Simulation summary

Cu (copper) in Fm$\bar{3}$m, W solute atom at the (111) surface, surface: unreconstructed (557), step type: A, terrace width: 12.4 Å, step length per W: 7.6 Å, substitution site: mid-terrace Cu (top layer); DFT (PBEsol) (remark: converged only to about 0.04 eV); change in the work function from the clean surface's: 0.12 eV
amorphous SiO$_{2}$ surface bearing 4.1 OH groups per nm², H2 adsorbed on a full inhibitor layer of (dimethylamino)trimethylsilane (bound by SiMe3(NMe2) + H* → SiC3H9* + C2H7N; 2.8 per nm²), 1.45 nm² periodic slab model; rev-vdW-DF2//r2SCAN+rVV10 (remark: r2SCAN+rVV10 missed its lab check on layers' densities and losses; one patch of a glass that a learned potential made; the slab has a lower form); molecular adsorption energy (negative if bound): -0.03 eV
amorphous In-Ga-Zn-O (In:Ga:Zn = 1:3:6), O atom (bonded to 2 In and 2 Zn at 2.00 to 2.27 Å), pristine, quenched model 2; r2SCAN with semicore states (remark: such values missed their lab check; a learned potential made the glass; the sign means little, as η is near 1); quadrupole coupling C_Q of ¹⁷O: -1.93 MHz
In-Zn-O in the amorphous phase (In:Zn at. ratio 1:3), O atom (bonded to 4 Zn; 3.50 Å from the defect) at interstitial H (charge -1; as a hydroxyl; nearest metals Zn at 2.2 Å, Zn at 2.3 Å, Zn at 2.4 Å, Zn at 2.6 Å and In at 2.8 Å); DFT (r2SCAN) (remark: such values missed their lab check; a learned potential made the glass; it may ionize in a larger cell; metals trap two of the electrons, and in HSE06 such forms are almost never as stable as charge +1); quadrupole coupling C_Q of ¹⁷O: 5.15 MHz; field-gradient asymmetry η: 0.10
N on O's site in amorphous Ga2O3, at an O site originally bonded to Ga at 1.86 Å, Ga at 1.86 Å, Ga at 1.91 Å, Fermi level at the conduction band minimum, against ½N2 and ½O2; DD-PBE0 (remark: a learned potential made the glass; not checked against measurements, and a related check on crystals missed; one site in one model); formation energy (charge -1): 2.65 eV
CH$_{2}$-bridged OSG (SiCOH) with CH$_{2}$ at 25% of the bridging sites (modeled as Si$_{32}$C$_{16}$O$_{48}$H$_{32}$), reaction Si-C + HF → Si-F + H-C of one molecule with one Si-C bond, at a typical Si–C linkage of 1.86 Å, target Si bonded to 2 O and 2 C, leaving C to 2 H and 2 Si, with Si–C–X angles of 108°, 110° and 118°; rev-vdW-DF2 on r2SCAN+rVV10 geometries (remark: the same calculation in r2SCAN+rVV10 missed its lab check on reaction energies; the glass is a bond-switching model); reaction energy (from the free gas and the empty glass, negative if favourable): -0.73 eV
Al(CH$_{3}$)$_{3}$Cl* + MoCl$_{4}$* → Al(CH$_{3}$)$_{2}$Cl* + Mo(CH$_{3}$)Cl$_{4}$* on Mo(110); RPBE//rev-vdW-DF2 (remark: a pose with a barely broken bond is lower; only an estimate, as no saddle converged; a reactant or product has no intact minimum; the top lies below the separated reactants or products); activation barrier from the separately adsorbed reactants: -0.04 eV
W(OH)F$_{4}$(ads) → WF$_{4}$(ads) + OH(ads) on Si-terminated t-WSi$_{2}$(112); harmonic transition-state theory on RPBE//rev-vdW-DF2; log10 of the forward rate constant in s⁻¹ (200 °C): 12.3; log10 of the forward rate constant in s⁻¹ (300 °C): 12.5; log10 of the forward rate constant in s⁻¹ (400 °C): 12.6; log10 of the backward rate constant in s⁻¹ (300 °C, per site at unit coverages): 6.6
diamond cubic Si in Fd-3m, interstitial C next to interstitial N, charge -1, atom: Si with 1 N at 1.74 Å, 1 C at 1.80 Å and 3 Si at 2.31 to 2.45 Å, 1.7 Å from the defect; HSE06 ΔSCF on r2SCAN geometries (remark: such values missed their lab check; one k-point can split like atoms by about 0.3 eV; the frozen core may make Si's shifts 10 to 20% too large); core-level Si 2p binding-energy shift (relative to the perfect crystal): -0.22 eV
O2 adsorbed on bare Co(0001), coverage 1.19 per nm², intact; r2SCAN+rVV10 (remark: a lower site may have been missed; at best metastable, as a reacted form is lower in r2SCAN+rVV10); net Bader charge on the adsorbate: -1.07 e; work function change on adsorption: 0.34 eV; magnitude of the adsorbate's Hirshfeld spin moment: 0.41 μB
gaseous GaMe(OtBu)⁺, singlet, cation of: (tert-butoxo)(methyl)gallium; ωB97X-D3(BJ); Hirshfeld charge on the Ga atom: 0.84 e; Hirshfeld charge on the methyl ligand: 0.10 e; Hirshfeld charge on the tert-butoxo ligand: 0.06 e
N(CH3)2 adsorbed on Si-terminated C54-TiSi2(111); rev-vdW-DF2 (remark: this method missed its lab check); formation energy (against CH4(g), NH3(g) and H2(g)): 0.96 eV
the reaction Si3H8* → SiH3SiHSiH3* + H* on Si-terminated MnP-type RhSi(011) (axes b < a < c); r2SCAN+rVV10//rev-vdW-DF2 (remark: not checked against measurements; an adsorbate has partly split); reaction energy (each species adsorbed separately): -1.27 eV
RhAl in Pm-3m, Sc on Rh's site at the antiphase boundary on (110), with a shift of 1/2[1-11], after sliding sideways from the ideal structure; RPBE on r2SCAN geometries (remark: not checked against measurements); segregation energy (on the site nearest the fault plane, negative if bound): -0.982 eV
reaction RuCp(CO)2* → Ru(CO)2* + (Cp)* on Ru(0001); optB88-vdW//rev-vdW-DF2 (remark: the same calculation in rev-vdW-DF2 missed its lab check; a much lower path may exist; DFT didn't follow the whole path); activation barrier from the adsorbed reactant: 1.09 eV
amorphous HfO$_{2}$ surface bearing 6.7 OH groups per nm², reaction [C4H9S]* + HfCl4 → Cl* + [C4H9S]HfCl3 at a full inhibitor layer of butanethiol (bound by BuSH + OH* → C4H9S* + H2O; 3.3 per nm²), less one molecule per cell,, 1.19 nm² periodic slab model; r2SCAN+rVV10 (remark: not checked against measurements; one patch of a glass that a learned potential made; the separated products may be too high); reaction energy (from the separated reactants to the separated products): 0.55 eV
zinc-blende GeSi in F$\bar{4}$3m, La atom occupying a Ge lattice site (LaGe); r2SCAN with HSE06 band edges (remark: this method missed its lab check); highest stable charge: 1 e; lowest stable charge: -1 e
β-Si3N4(0001) with 6.0 NH2 and 6.0 NH per nm², after adsorbing 0.7 HCl per nm², 1.50 nm² cell; r2SCAN+rVV10; mean Bader charge before the modification (surface N bonded to 1 H of the added atoms): -1.57 e; mean Bader charge after the modification (surface N bonded to 1 H of the added atoms): -1.41 e
gaseous ZnCl(NEt2)⁺, doublet, cation of: chloro(diethylamido)zinc; ωB97X-D3(BJ); Hirshfeld charge on the Zn atom: 0.63 e; Hirshfeld charge on the Cl atom: -0.20 e; Hirshfeld charge on the diethylamido ligand: 0.57 e; Hirshfeld spin population on the Zn atom: 0.04; Hirshfeld spin population on the Cl atom: 0.00; Hirshfeld spin population on the diethylamido ligand: 0.95
CH3CH2CH2CH3 adsorbed on Co/Si-terminated CoSi(100); optB88-vdW//rev-vdW-DF2 (remark: the same calculation in rev-vdW-DF2 missed its lab check); adsorption energy (negative if bound): -0.64 eV; formation energy (against CH4(g) and H2(g)): 1.32 eV
dissociative electron ionisation of an isolated MoSCl molecule giving neutral MoCl, S⁺ and 2 outgoing electrons; CCSD(T)//ωB97X-D3(BJ) (remark: not checked against measurements; a large triples correction); thermochemical threshold energy at 0 K: 14.75 eV
gaseous P(OH)2, name: dihydroxophosphorus; binary-encounter-Bethe (BEB) theory on Hartree-Fock orbitals with an ωB97M-V threshold (remark: not checked against measurements); total electron-impact ionization cross section at 8 eV: 0.0711 Å²; total electron-impact ionization cross section at 10 eV: 0.354 Å²; total electron-impact ionization cross section at 12 eV: 0.620 Å²; total electron-impact ionization cross section at 15 eV: 1.14 Å²; total electron-impact ionization cross section at 20 eV: 2.33 Å²; total electron-impact ionization cross section at 30 eV: 4.35 Å²
gas-phase dissociation BMe2(OH2)⁻ (in loosely held pieces) → BMe(OH2) + CH3⁻; ωB97M-V//ωB97X-D3(BJ) (remark: not checked against measurements; a ligand is only loosely held, with no true bond); dissociation energy at 0 K: 3.61 eV
polar orthorhombic (Pca21) ZrO2 with Al on 6.25% of the cation sites, Ge on 3.12% of the cation sites and compensating vacancies on 1.56% of the O sites, stress-free, one quasi-random Zr29Al2GeO63 cell; hybrid DFT (HSE06) (remark: the polar phase is strongly distorted); mean static permittivity (at fixed strain): 29.6; static permittivity along the long axis a (at fixed strain): 20.0; static permittivity along b (at fixed strain): 29.6; static permittivity along the polar axis c (at fixed strain): 39.2